Compound  Space group  Theory  Result
Ca8Pt2Sb (calcium platinum antimonide)  C2/m  r²SCAN  minimum Ca–Pt interatomic distance 2.96 angstrom; minimum Ca–Sb interatomic distance 3.28 angstrom
Ca3NiC4 (calcium nickel carbide)  C2/m  r²SCAN  closest C–C contact distance 1.30 angstrom; minimum Ni–C interatomic distance 1.81 angstrom; minimum Ca–C interatomic distance 2.51 angstrom
Ca3PbBr8 (calcium lead bromide)  P6_3mc  r2SCAN+rVV10  minimum Ca–Br interatomic distance 2.87 angstrom; minimum Pb–Br interatomic distance 3.00 angstrom
Zr-Ru-Rh compound Zr4Ru2Rh  R-3m  r²SCAN  minimum Zr–Ru interatomic distance 2.76 angstrom; minimum Zr–Rh interatomic distance 2.83 angstrom
Co7Sb2O12  C2  r2SCAN+U  minimum Co–O interatomic distance 1.91 angstrom; minimum Sb–O interatomic distance 1.96 angstrom
Y8GaSb3Te4  R-3m  r2SCAN+rVV10  minimum Y–Ga interatomic distance 2.90 angstrom; minimum Y–Sb interatomic distance 3.02 angstrom; minimum Y–Te interatomic distance 3.12 angstrom
K3Li2CuF9 (potassium lithium copper fluoride)  P-3m1  r²SCAN  minimum Cu–F interatomic distance 1.87 angstrom; minimum Li–F interatomic distance 1.93 angstrom; minimum K–F interatomic distance 2.76 angstrom
Rb5KI6 (rubidium potassium iodide)  C2/m  r2SCAN+rVV10  minimum K–I interatomic distance 3.56 angstrom; minimum Rb–I interatomic distance 3.63 angstrom
Sr5Ga2F16 (strontium gallium fluoride)  Ccce  r²SCAN  minimum Ga–F interatomic distance 1.87 angstrom; minimum Sr–F interatomic distance 2.43 angstrom
Cs2RbNpBr6 (cesium rubidium neptunium bromide)  P2_1/c  r2SCAN+rVV10  minimum Np–Br interatomic distance 2.88 angstrom; minimum Rb–Br interatomic distance 3.28 angstrom; minimum Cs–Br interatomic distance 3.58 angstrom
Ag6InAl  P4/mmm  r²SCAN  closest Ag–Ag contact distance 2.84 angstrom; minimum Ag–Al interatomic distance 2.84 angstrom; minimum Ag–In interatomic distance 2.95 angstrom
Sr2GeSbAs  P2_1/m  r2SCAN+rVV10  minimum Ge–As interatomic distance 2.41 angstrom; minimum Ge–Sb interatomic distance 2.78 angstrom; minimum Sr–As interatomic distance 2.97 angstrom
Ru2RhAl3  P4/mmm  r²SCAN  minimum Ru–Al interatomic distance 2.56 angstrom; minimum Rh–Al interatomic distance 2.60 angstrom
LaTiNbO6  P-31c  r²SCAN  minimum Ti–O interatomic distance 1.96 angstrom; minimum Nb–O interatomic distance 1.98 angstrom; minimum La–O interatomic distance 2.46 angstrom
C12H14N2S6  P-1  r2SCAN+rVV10  minimum C–H interatomic distance 1.09 angstrom; minimum C–N interatomic distance 1.37 angstrom; closest C–C contact distance 1.38 angstrom; minimum C–S interatomic distance 1.64 angstrom
La2YScS6 (lanthanum yttrium scandium sulfide)  P2_1/c  r²SCAN  minimum Sc–S interatomic distance 2.55 angstrom; minimum Y–S interatomic distance 2.69 angstrom; minimum La–S interatomic distance 2.88 angstrom
Ag7SeF5  Cmcm  r²SCAN  minimum Ag–F interatomic distance 2.30 angstrom; minimum Ag–Se interatomic distance 2.70 angstrom
CsTlCu2Se2 (cesium thallium copper selenide)  Cmcm  r2SCAN+rVV10  minimum Cu–Se interatomic distance 2.26 angstrom; minimum Tl–Cu interatomic distance 3.07 angstrom; minimum Cs–Se interatomic distance 3.66 angstrom
CeNiGe2 (cerium nickel germanide)  Cmcm  r²SCAN  minimum Ni–Ge interatomic distance 2.32 angstrom; minimum Ce–Ge interatomic distance 3.14 angstrom
Zr-Be compound ZrBe13  Fm-3c  r²SCAN  closest Be–Be contact distance 2.12 angstrom; minimum Zr–Be interatomic distance 2.93 angstrom
C9H6Cu3O9  P21/m  r2SCAN+rVV10  minimum H–O interatomic distance 0.96 angstrom; minimum H–C interatomic distance 1.08 angstrom; minimum C–O interatomic distance 1.25 angstrom; closest C–C contact distance 1.39 angstrom; minimum Cu–O interatomic distance 1.88 angstrom
LuO(OH)  P2_1/m  r²SCAN  minimum O–H interatomic distance 0.96 angstrom; minimum Lu–O interatomic distance 2.22 angstrom
TlMnNpTe3 (thallium manganese neptunium telluride)  P2_1/m  r2SCAN+rVV10  minimum Mn–Te interatomic distance 2.70 angstrom; minimum Np–Te interatomic distance 3.13 angstrom; minimum Tl–Te interatomic distance 3.41 angstrom
Ba2InGaS5 (barium indium gallium sulfide)  Cmc2_1  r2SCAN+rVV10  minimum Ga–S interatomic distance 2.23 angstrom; minimum In–S interatomic distance 2.50 angstrom; minimum Ba–S interatomic distance 3.11 angstrom